{"formula": "reaction SiCl2(C2H4)(g) → SiCl(C2H4)(g) + Cl(g)", "xc": "B2GP-PLYP-D3(BJ)//ωB97X-D3(BJ)", "remark": "not checked against measurements", "energy required to break the bond at T = 0 K [eV]": 4.51}
{"formula": "bare W(110) vs. amorphous Si3N4 (4.3 nm⁻² NH2, 4.3 nm⁻² NH)", "case": "initial uptake of HfI4 after the inhibitor acetylacetone (enol) (100 Pa; a layer with a one-molecule gap in each cell wherever it stays), precursor at 10 Pa", "xc": "transition-state theory on rev-vdW-DF2//r2SCAN+rVV10 (no better than guessing on published processes)", "remark": "this method missed its lab check on sticking probabilities; first steps on ideal surfaces, not a film's selectivity; one patch of a glass that a learned potential made; the slab has a lower form; this approach missed its lab check on selectivity; uptake on Si3N4 may be too high; uptake on W(110) may be too high", "log10 of the relative uptake rate on W(110) versus Si3N4 at 150 °C": 0.0, "log10 of the relative uptake rate on W(110) versus Si3N4 at 250 °C": 0.0, "log10 of the relative uptake rate on W(110) versus Si3N4 at 350 °C": 0.0}
{"formula": "Si(100)-(2×1):H with one H bonded to each Si of every dimer", "case": "band of the symmetric Si-O stretch of O bonded to C and Si (mixed with the Si-C stretch of CH2 bonded to C and Si; one mode per cell) at the reacting site after the step Si-H* + Si(nPr)(OMe)3 → Si-Si(nPr)(OMe)2* + MeOH, 1.2 nm² cell", "xc": "DFT-PBEsol", "remark": "the product may have lower forms", "wave number (harmonic) [cm⁻¹]": 746}
{"formula": "*CH2CCH2 → *CH2CCH + *H over Ru(0001)", "xc": "rev-vdW-DF2", "transition-state C–H bond length for the bond being broken [Å]": 1.62, "magnitude of the TS imaginary frequency with the slab atoms held fixed [cm⁻¹]": 834, "net charge on the adsorbate at the saddle point (Bader partitioning) [e]": -0.58, "E_ZPE(TS) − E_ZPE(IS) [eV]": -0.12}
{"formula": "bare Mo(110)", "case": "reaction SiMe3Cl → C3H8ClSi* + H* (by C-H scission; SiMe3Cl = chlorotrimethylsilane), 1.12 nm² cell", "xc": "r2SCAN+rVV10", "remark": "not checked against measurements", "reaction energy with the products still adsorbed and the surface annealed, referenced to the separated reactants [eV]": -1.75}
{"formula": "the gas-phase ion-pair formation e⁻ + Ga(NHMe) → Ga⁺ + NHMe⁻ + e⁻", "xc": "r2SCAN-D4//ωB97X-D3(BJ)", "remark": "not checked against measurements", "thermochemical threshold E_th(0 K) [eV]": 9.12}
{"formula": "amorphous InGaZnO4", "case": "O atom (bonded to 1 In and 3 Zn; 2.53 Å from the defect) at an O vacancy holding one H (charge -1; as H on metal; the missing O was bonded to 2 In, 1 Ga and 1 Zn; nearest metals In at 2.1 Å, Ga at 2.1 Å, Zn at 2.2 Å, In at 2.3 Å and Zn at 3.3 Å)", "xc": "DFT-r2SCAN", "remark": "not checked against measurements; a learned potential made the glass; it may ionize in a larger cell; metals trap two of the electrons, and in HSE06 such forms are almost never as stable as charge +1; without the cell's charged background, about 0.2 eV higher per unit of positive charge; with the core hole its sign may differ", "initial-state O 1s core-level shift (CLS) from the mean O binding energy in the defect-free film [eV]": 0.22, "O 1s binding energy shift without final-state effects, relative to the same atom in the absence of the defect [eV]": 0.28}
{"formula": "a-SiO2 slab with 4.1 surface OH per nm²", "case": "full inhibitor layer of benzotriazole (bound by benzotriazole + OH* → C6H4N3* + H2O), 1.45 nm² cell, 2.1 molecules per nm²", "xc": "r2SCAN+rVV10", "remark": "this method missed its lab check on layers' densities and losses; one patch of a glass that a learned potential made; the full layer is unfavourable at 200 °C and 100 Pa; the slab has a lower form", "average reaction energy per molecule [eV]": 0.29, "re-adsorption reaction energy of the least strongly bound molecule [eV]": 0.36}
{"formula": "gas-phase dissociative electron attachment e⁻ + GaCl2(NEt2) → GaCl2 + NEt2⁻", "xc": "ωB97M-V//ωB97X-D3(BJ)", "remark": "not checked against measurements", "thermochemical threshold E_th(0 K) [eV]": 2.45}
{"formula": "scandium-doped wurtzite AlN (8.33% of cation sites)", "case": "(0001) film at +2% biaxial strain, one quasi-random Al44Sc4N48 cell", "xc": "r2SCAN+rVV10", "remark": "not checked against measurements", "static dielectric constant in the c-plane, strain-clamped": 8.53, "static relative permittivity ε_r along c at constant strain": 10.63}
{"formula": "an isolated pair of neutral P and Ti atoms", "case": "lowest electronic state found, classical scattering by the repulsive part of the potential, Ti striking P at rest, by laboratory energy", "xc": "scalar-relativistic r2SCAN", "remark": "not checked against measurements", "nuclear stopping cross-section ε_n at an incident energy of 255 eV [eV Å²]": 384, "nuclear stopping cross-section ε_n at an incident energy of 764 eV [eV Å²]": 685, "nuclear stopping cross-section ε_n at an incident energy of 2545 eV [eV Å²]": 1030, "nuclear stopping cross-section ε_n at an incident energy of 7636 eV [eV Å²]": 1370}
{"formula": "*CH2CHCH → *CH2CHC + *H over Rh(111)", "xc": "r2SCAN+rVV10//rev-vdW-DF2", "remark": "not checked against measurements; the slab's lower magnetic state isn't used", "ΔE_rxn (species adsorbed separately) [eV]": -0.28}
{"formula": "gas-phase reaction Mo(CH2CHCH2)4 → MoH(CH2CHCH2)3 + CH2CCH2", "xc": "RPBE//PBE0-D3(BJ)", "remark": "not checked against measurements", "molar enthalpy of reaction at 298 K [kJ mol⁻¹]": 113.4}
{"formula": "third transition state in the aqueous cleavage of the Si-O bond of Si(OSiH3)3-OSiH3 (a cluster model of SiO2) by water", "case": "3 further explicit waters, in pure water, associative path; at this point: Si-O breaks and H transfer", "xc": "ωB97M-V/SMD//B3LYP-D4", "Wiberg bond index of the Si–O bond to the leaving group": 0.42, "intrinsic atomic orbital partial charge on the central silicon atom [e]": 1.85, "partial charge on the leaving oxygen from intrinsic atomic orbital analysis [e]": -0.91}
{"formula": "amorphous Al2O3 with 7.2 OH per nm²", "case": "reaction [C3H7O]* + MoCl5 → Cl* + [C3H7O]MoCl4 at a full inhibitor layer of isopropanol (bound by iPrOH + OH* → C3H7O* + H2O; 3.6 per nm²), less one molecule per cell,, 1.11 nm² cell", "xc": "optB88-vdW//r2SCAN+rVV10", "remark": "not checked against measurements; an unconfirmed saddle; one patch of a glass that a learned potential made; the slab has a lower form", "apparent activation energy relative to the separated reactants [eV]": -0.95, "ΔE‡ (from the adsorbed state) [eV]": 0.16}
{"formula": "HF2⁻ attack on a GeF3-SnH3 cluster representing GeSn with Ge–Sn bond rupture in aqueous medium", "case": "3 further explicit waters, etchant at 1 mol/L, associative path", "xc": "ωB97M-V/C-PCM//B3LYP-D4", "remark": "this method missed its lab check", "relative Gibbs energy of the pre-reactive complex (25 °C, separated reactants as zero) [kJ mol⁻¹]": 11.0, "Gibbs free energy of the first transition state (Ge-F bond formation and H transfer) relative to the separated reactants at 25 °C [kJ mol⁻¹]": 9.9, "G_rel of the 1st intermediate (adduct, T = 25 °C, referenced to separated reactants) [kJ mol⁻¹]": -4.9, "Gibbs free energy ΔG at 25 °C of the second transition state, in which the Ge–F bond forms and hydrogen is transferred, referenced to infinitely separated reactants [kJ mol⁻¹]": 10.3, "Gibbs free energy of the second intermediate (adduct) relative to the separated reactants at 25 °C [kJ mol⁻¹]": 5.2, "Gibbs energy ΔG of the Ge–Sn bond-breaking transition state TS3 at 25 °C referenced to infinitely separated reactants [kJ mol⁻¹]": 100.6}
{"formula": "RuAl", "sg": "Pm-3m", "case": "Cl trapped at a vacancy of Al, Cl next to 8 Ru and 6 Al, including the vacancy's formation, Cl taken from Cl2 gas, removed Al referred to the pure element", "xc": "PBEsol on rescaled r2SCAN geometries", "remark": "not checked against measurements", "energy of solution ΔE_sol (ZPE not included) [eV]": 3.82, "impurity solution energy after r2SCAN zero-point correction [eV]": 3.84}
{"formula": "ZrO2 in the tetragonal P42/nmc phase with 3.12% gallium and 3.12% tantalum substitution on the cation sublattice", "case": "stress-free, one quasi-random Zr30GaTaO64 cell", "xc": "DFT-r2SCAN", "remark": "the same calculation in r2SCAN+rVV10 missed its lab check", "ΔE relative to the polar Pca2_1 phase [meV per formula unit]": 14.4}
{"formula": "H2O2 + Ga(OH)2(SbH2)(H2O) reaction yielding H2O + Ga(OH)2(OSbH2)(H2O) in water", "case": "undissociated molecules at 1 mol/L in pure water, no explicit solvent", "xc": "ωB97M-V/SMD//B3LYP-D4", "remark": "checked against only a few measurements", "free energy of reaction ΔG_r (T = 25 °C) [kJ mol⁻¹]": -344.0, "electronic reaction energy ΔE [kJ mol⁻¹]": -354.5}
{"formula": "the reaction Co(acac)3* → Co(CH3C(O)CHC(CH2)O)(acac)2* + H* on Al/Co-terminated CoAl(110)", "case": "acac: acetylacetonate", "xc": "r2SCAN+rVV10//rev-vdW-DF2", "remark": "the same calculation in rev-vdW-DF2 missed its lab check; the slab's lower magnetic state isn't used", "intrinsic activation energy of the surface step, from the adsorbed reactant [eV]": 0.20, "saddle-point energy with respect to the gaseous reactant [eV]": -2.61}
{"formula": "Ti3AlC(001)–amorphous HfO2–Ti3AlC(001) junction", "case": "Al atom (bonded to 1 O at 1.85 Å and 7 Ti at 2.85 to 3.22 Å; in the electrode's outer plane) in a stack", "xc": "LAK ΔSCF on r2SCAN geometries", "remark": "atoms' shifts narrowly missed their lab check; one small model of the interface; the stack's own moments are left out", "Al 2p binding energy relative to the Fermi level, calibrated to one measured line [eV]": 72.89}
{"formula": "gaseous MeNO2", "case": "name: nitromethane", "xc": "r2SCAN-D4//ωB97X-D3(BJ)", "remark": "not checked against measurements", "anion vertical detachment energy [eV]": 0.95}
{"formula": "H atom transfer from adsorbed CHOH to the Si-terminated C54-TiSi2(111) surface, leaving HCO*", "xc": "r2SCAN+rVV10//rev-vdW-DF2", "remark": "not checked against measurements", "ΔE_rxn (species adsorbed separately) [eV]": -0.81}
{"formula": "Al at the coincidence interface of Rh(111) with bcc Ta(110)", "case": "substituting on the most open Rh site, one solute atom per 0.75 nm², matched at 6:5 surface cells, rotated by 19.5°, Ta strained by -0.4% and -2.4%", "xc": "DFT-r2SCAN", "remark": "not checked against measurements; an idealized interface, with no sites tried inside the Ta", "segregation energy relative to a substitutional site in bulk Rh (negative = favorable segregation) [eV]": 0.81}